First-principles data

zircon-type ZrSiO4, Sr dopant on a Zr site
functional: r2SCAN with HSE06 band edges + a polaron self-interaction correction
remark: a charge may not be stable
zero phonon line (electron capture at charge -1): 5.15 eV
relaxation energy (electron capture at charge -1): 1.15 eV
mean phonon energy (electron capture at charge -1): 77 meV
lower bound on the Huang Rhys factor (electron capture at charge -1): 15.0
classical barrier to nonradiative capture (electron capture at charge -1): 3.47 eV
emission width at 300 K (electron capture at charge -1): 0.74 eV

MgZn3Se4 (space group P-43m), Ru on Mg's site, an ordered alloy
functional: r2SCAN with HSE06 band edges
zero phonon line (electron capture at charge +2): 1.88 eV
relaxation energy (electron capture at charge +2): 0.32 eV
mean phonon energy (electron capture at charge +2): 20 meV
lower bound on the Huang Rhys factor (electron capture at charge +2): 16.3
classical barrier to nonradiative capture (electron capture at charge +2): 1.88 eV
emission width at 300 K (electron capture at charge +2): 0.31 eV

rhombohedral perovskite LaAlO3, Y dopant on an Al site
functional: DD-RSH-CAM
zero phonon line (electron capture at charge +1): 5.32 eV
relaxation energy (electron capture at charge +1): 1.47 eV
mean phonon energy (electron capture at charge +1): 64 meV
lower bound on the Huang Rhys factor (electron capture at charge +1): 23.1
classical barrier to nonradiative capture (electron capture at charge +1): 2.51 eV
emission peak if radiative (electron capture at charge +1): 3.85 eV

paratellurite (TeO2), Ag in an interstitial position
functional: DFT-HSE06
remark: a lower state may be missing; this method missed its lab check on levels
zero phonon line (electron capture at charge +2): 3.67 eV
relaxation energy (electron capture at charge +2): 1.21 eV
mean phonon energy (electron capture at charge +2): 50 meV
classical barrier to nonradiative capture (electron capture at charge +2): 1.25 eV
emission peak if radiative (electron capture at charge +2): 2.46 eV
emission width at 300 K (electron capture at charge +2): 0.67 eV